compound & space group & system & theory & remark & result \\
\hline
SnPd5P & P4/mmm & Sb_{Sn} center, 1 in 4 & HSE06 & - & DOS near E_F (about ±0.4 eV) 0.342 states/eV per atom \\
Ni12Co2Mn & C2/m & - & PBEsol & - & volume 10 Å3/atom \\
B3P2Sb & P3m1 & neutral B_{P} center (site 4 of 4), 48-atom cell, from the pure elements & PBEsol & doubtful & defect formation energy 2.7 eV \\
Ge3Sn5 & I-42m & - & LDA & - & theoretical bandgap energy 0.0 eV \\